Simulation summary

Crystal & Space group & System & Functional & Remark & Result & experiment \\
\hline
ordered Ga$_{0.5}$Al$_{1.5}$S$_{3}$ & R3, #146 & biaxial ε$_{∥}$ = +0.8%, (0001) plane & GGA-PBE & - & static dielectric constant 19.3 & - \\
cubic SrTiO3 & Pm-3m & -0.8% uniaxial strain along [111] & rigid-ion Morse (force field) & - & lowest optical phonon at the zone centre (negative if imaginary) 168.8 cm⁻¹ & - \\
ZrGe$_{2}$Si$_{3}$N$_{8}$ & C2, #5 & - & SevenNet-0 (machine-learned potential) & - & bulk modulus 163 GPa & - \\
tin molybdenum telluride SnMoTe$_{4}$ & P2/m, #10 & - & r²SCAN & - & volume 30.0 Å³ per atom & - \\
LiC & P-6m2 & - & WC & doubtful: it includes the strain energy of another functional's geometry & formation energy 1.55 eV per atom & Li2C2 (Immm): formation enthalpy = -59.4 kJ/mol (298 K) \\
potassium lutetium hafnium oxide KLuHf$_{2}$O$_{6}$ & Amm2, #38 & at p = 8 GPa & GGA-PBEsol & - & volume 12.9 Å³ per atom & - \\
HfGeO$_{4}$ & P-4m2, #115 & - & MACE-MPA-0 (machine-learned potential) & - & elastic constant C11 271.6 GPa; elastic constant C12 268.9 GPa; elastic constant C13 64.08 GPa; elastic constant C33 162.6 GPa; elastic constant C44 -293.5 GPa & - \\
LaYGa2O6 & P4/mmm & - & GGA-PBEsol & - & lowest optical phonon at the zone centre (negative if imaginary) -147.8 cm⁻¹ & - \\
CuH2 & P42/mnm & - & GGA-PBEsol & - & formation energy 0.21 eV per atom & - \\
indium gallium nitride In$_{2}$GaN$_{3}$ & P-3m1, #164 & - & LDA & - & theoretical smallest direct gap 0.906 eV & - \\
Ta2NiSe5 & - & sheet, +4.5% biaxial strain in its plane & GGA-PBE & - & energy relative to the unstrained cell 29.10 meV/atom; mean in-plane stress, positive in tension 2.840 N/m & - \\
Sr2NbPbO6 & P4/mmm & - & GGA-PBEsol & - & volume 14.9 Å³ per atom & - \\